Computed values

cubic Pt3O4 (Pm-3n, No. 223), r2SCAN structure by r2SCAN+SOC + Boltzmann transport with a constant mean free path (remark: not checked against measurements) => relative resistivity change in a transverse magnetic field (orbital effect, averaged over three axes, B times mean free path of 100 T nm) 0.78 %, relative resistivity change in a transverse magnetic field (orbital effect, averaged over three axes, B times mean free path of 1000 T nm) 28 %, orbital magnetoresistance with field parallel to current (average of three axes, B times mean free path = 100 T nm) 0.15 %, orbital magnetoresistance with field parallel to current (average of three axes, B times mean free path = 1000 T nm) 3.2 %
gas-phase reaction InH3(NMe3) → InH3 + NMe3 by a collision-limit estimate on CCSD(T)//PBE0-D3(BJ) (remark: not checked against measurements) => log10 of an upper bound on the high-pressure rate constant in s⁻¹ at 200 °C 6.7, log10 of an upper bound on the high-pressure rate constant in s⁻¹ at 300 °C 8.5, log10 of an upper bound on the high-pressure rate constant in s⁻¹ at 400 °C 9.7